DFT results

At the transition-state theory on HSE06-D3(BJ)//r2SCAN+rVV10 with a ωB97M-V cluster correction level, the etch step (*O)2SiF2 + CHF3(g) → (*O)SiF3 + *OCHF2 (CHF3 breaking the Si-O back bond; once the site has reacted with 1 HF) on a-SiO2 surface at a coverage of 4.1 F nm⁻² (Si site, starting coordination 2 F (1.56, 1.57 Å) + 2 O (1.60, 1.60 Å), rupture of the 1.60 Å bond, lateral cell area 1.45 nm²) (remark: r2SCAN+rVV10 missed its lab check on barriers; one patch of a glass that a learned potential made; one site of one small amorphous model; the surface is metastable, as it has a lower form) shows a log10 of the rate of crossing the barrier in s⁻¹ (from the gas at 1 Torr, per free site, 25 °C) of -38.9, a log10 of the rate of crossing the barrier in s⁻¹ (from the gas at 1 Torr, per free site, 250 °C) of -21.6, a log10 of the rate of crossing the barrier in s⁻¹ (from the gas at 1 Torr, per free site, 600 °C) of -12.2, a log10 of the rate constant of crossing the barrier in s⁻¹ (from the adsorbed state, 25 °C) of -32.0, a log10 of the rate constant of crossing the barrier in s⁻¹ (from the adsorbed state, 250 °C) of -13.1 and a log10 of the rate constant of crossing the barrier in s⁻¹ (from the adsorbed state, 600 °C) of -3.0. At the transition-state theory on HSE06-D3(BJ)//r2SCAN+rVV10 level, the etch step (*Ge)Si(OH)3 + HF(g) → *GeH + SiF(OH)3(g) (HF breaking the last Si-Ge back bond) on Ge(111) with a single hydrogen atom chemisorbed on each first-layer germanium atom (simulation cell of 1.25 nm²) (remark: r2SCAN+rVV10 missed its lab check on barriers) shows a log10 of the rate of crossing the barrier in s⁻¹ (from the gas at 1 Torr, per free site, 25 °C) of -17.9, a log10 of the rate of crossing the barrier in s⁻¹ (from the gas at 1 Torr, per free site, 250 °C) of -9.5, a log10 of the rate of crossing the barrier in s⁻¹ (from the gas at 1 Torr, per free site, 600 °C) of -4.9, a log10 of the rate constant of crossing the barrier in s⁻¹ (from the adsorbed state, 25 °C) of -14.8, a log10 of the rate constant of crossing the barrier in s⁻¹ (from the adsorbed state, 250 °C) of -3.3 and a log10 of the rate constant of crossing the barrier in s⁻¹ (from the adsorbed state, 600 °C) of 2.9.